DFT results

crystal	symmetry	case	method	remark	result	observed
ZrNbTi2O8	C222	+2.4% biaxial strain in the (010) plane, other dimensions held	DFT (PBE)	doubtful	electron spin polarization in an energy window around EF 48.82 %; largest atomic spin magnetic moment 0.291 Bohr magnetons; E_strain 17.78 meV/atom	-
Ca3PCl3	Pm-3m	-	DFT (PBE)	-	computed energy gap 2.10 eV	-
In5P3As2	R3m	-	DFT (PBEsol)	-	formation energy -0.19 eV per atom	-
LiMnBO3	P-6	-	DFT (r2SCAN)	-	largest atomic spin magnetic moment 4.540 Bohr magnetons	-
Ba2ZrTiO6	P4/mmm	uniaxial strain ∥ [110]: -2%	DFT (PBE)	-	E_strain 4.592 meV/atom; uniaxial stress σ (positive in tension) -5.026 GPa	-
NaCl-type InTe	-	-	PBEsol+SOC	-	density of electronic states g(E) within roughly 0.2 eV on either side of the Fermi level 0.506 states/eV per atom	-
hexagonal Ge2Sb2Te5	P-3m1	-	GW (G₀W₀@PBE)	-	computed energy gap 0.48 eV	optical gap 0.5 eV (hexagonal)
TiSiC2	P-4m2	-	r2SCAN+rVV10	-	V/N 11.7 Å3/atom	-
TiFeH2	Cmmm	-2.4% biaxial strain in the (001) plane	DFT (PBE)	doubtful	ε⊥ (normal to the (001) plane) 1.848 %	-
K2Li8TaNbO10	P1	+1.6% biaxial strain in the (010) plane, other dimensions held	SevenNet-0 (machine-learned potential)	-	E_strain 3.080 meV/atom; mean in-plane normal stress in the tension-positive convention 2.602 GPa	-
TiW3	C2/m	uniaxial strain ∥ [010]: +1%	DFT (PBEsol)	-	computed energy gap 0.00 eV	-
Nb2CuAl	Pmmm	+1% (001) biaxial strain, out-of-plane dimension fixed	DFT (r2SCAN)	-	density of electronic states g(E) within roughly 0.2 eV on either side of the Fermi level 0.605 states/eV per atom; E_strain 3.481 meV/atom; mean in-plane normal stress in the tension-positive convention 3.575 GPa	-